Calculated properties

RPBE//rev-vdW-DF2 run on Ir(C2H4)2(acac)* on Ir(111) with 5.6 pre-adsorbed CO* per nm², 1.61 nm² cell, acac: acetylacetonate (remark: the same calculation in rev-vdW-DF2 missed its lab check on clean surfaces; it may split as it lands; it binds differently on the clean surface) finished: change in adsorption energy relative to the clean surface (positive = weaker binding) = 1.97 eV
rev-vdW-DF2 run on Rh(EtCp)(CO)2 adsorbed on Rh(111) precovered with 10.2 O per nm², supercell area of 1.57 nm² (remark: this method missed its lab check on clean surfaces; it may split as it lands) finished: change in adsorption energy relative to the clean surface (positive = weaker binding) = 0.94 eV
RPBE//rev-vdW-DF2 run on Al(CH3)3 adsorbed on Al-terminated RuAl(100) precovered with 1.9 chd per nm², 1.61 nm² cell, chd: 1,3-cyclohexadiene (remark: the same calculation in rev-vdW-DF2 missed its lab check on clean surfaces; the clean surface's cell may differ in width) finished: change in adsorption energy relative to the clean surface (positive = weaker binding) = 0.33 eV
rev-vdW-DF2 run on Ru(dmbd)(CO)3 adsorbed on Ru(0001) precovered with 7.5 CO per nm², 1.59 nm² cell, dmbd: 2,3-dimethylbutadiene (remark: this method missed its lab check on clean surfaces; a ligand is bound by another atom than usual; an adsorbed state may be short-lived) finished: change in adsorption energy relative to the clean surface (positive = weaker binding) = 0.45 eV
optB88-vdW//rev-vdW-DF2 run on NH3 adsorbed on Mo(110) precovered with 1.1 PhMe per nm², 1.75 nm² cell (remark: the same calculation in rev-vdW-DF2 missed its lab check on clean surfaces; the clean surface's cell may differ in width) finished: change in adsorption energy relative to the clean surface (positive = weaker binding) = 0.17 eV
optB88-vdW//rev-vdW-DF2 run on SiHCl3* on Si-terminated TaSi2(10-12) precovered by N(CH3)2* at 3.9 nm⁻², supercell area of 1.53 nm² (remark: the same calculation in rev-vdW-DF2 missed its lab check on clean surfaces; an adsorbed state may be short-lived) finished: change in adsorption energy relative to the clean surface (positive = weaker binding) = 0.03 eV
rev-vdW-DF2 run on Co(CH2CHCH2)(CO)3 adsorbed on Co/Si-terminated CoSi(100) precovered with 14.1 Si per nm², 1.56 nm² cell (remark: this method missed its lab check on clean surfaces; the surface itself rearranges; an adsorbed state may be short-lived) finished: change in adsorption energy relative to the clean surface (positive = weaker binding) = 1.08 eV
RPBE//rev-vdW-DF2 run on SiH4 adsorbed on Si-terminated Mo3Si(110) precovered with 7.4 Br per nm², 1.35 nm² cell (remark: the same calculation in rev-vdW-DF2 missed its lab check on clean surfaces; it binds differently on the clean surface) finished: change in adsorption energy relative to the clean surface (positive = weaker binding) = 0.93 eV
r2SCAN+rVV10//rev-vdW-DF2 run on AlH3(N(CH3)3) adsorbed on Al/Ni-terminated NiAl(110) precovered with 3.0 Me-amd per nm², 1.64 nm² cell, Me-amd: N,N'-dimethylacetamidinate (remark: the same calculation in rev-vdW-DF2 missed its lab check on clean surfaces; the clean surface's cell may differ in width; it binds differently on the clean surface) finished: change in adsorption energy relative to the clean surface (positive = weaker binding) = 1.91 eV